Simulation summary

At the RPBE on rescaled r2SCAN geometries level, (0001) cleavage through a layer of substitutional Rh on Ru sites in elemental ruthenium (No. 194) (Rh coverage 3.95 atoms nm⁻² or 1 per 4 primitive 1×1 cells, no net cell charge, cleavage through a 2.13 Å interlayer gap) (remark: the same calculation in r2SCAN missed its lab check) shows a change in relaxed ideal work of fracture per Rh atom (energy at the new surface minus that in the bulk, negative if embrittling) of -0.35 eV and a relative shift of the relaxed separation work from the pure-crystal value of -4.4 %.